DFT results

Crystal, System, Theory, Remark, Stable charge across the gap of amorphous InGaZnO4 [e]
oxygen vacancy near the a-SiO₂/a-InGaZnO₄ interface, "4.1 Å from interface 1 in a-SiO₂, coordinated by 2 Si", DFT-r2SCAN, one site in one model; shallow levels aren't counted, 2